First-principles data

Calculations on MnFeIrNi5 in Pmm2 with PET-OMat-S (machine-learned potential) yield a volume of 11.7 Å³/atom.